Calculated properties

compound, case, functional, remark, nuclear quadrupole coupling constant C_Q of ¹⁷O [MHz]
"indium zinc oxide (amorphous, 2 In per 1 Zn)", "O atom (bonded to 2 In and 1 Zn; to 2 In and 2 Zn without the defect; 3.03 Å from the defect) at an O vacancy (charge 0; the missing O was bonded to 3 In and 1 Zn; nearest metals In at 1.2 Å, In at 2.2 Å, In at 2.4 Å, Zn at 2.6 Å and In at 3.6 Å)", LAK on r²SCAN geometries, such values missed their lab check; a learned potential made the glass; it may ionize in a larger cell, 4.65
amorphous In-Ga-Zn oxide (In:Ga:Zn = 2:3:1), "O atom (bonded to 3 In and 1 Zn; 2.74 Å from the defect) at an O vacancy (charge +2; the missing O was bonded to 3 In and 1 Ga; nearest metals In at 2.4 Å, In at 2.4 Å, In at 2.5 Å, Ga at 2.6 Å and Ga at 2.6 Å)", HSE06 on r²SCAN geometries, "such values missed their lab check; a learned potential made the glass; includes a lasting rearrangement of the glass; the sign means little, as η is near 1", -2.73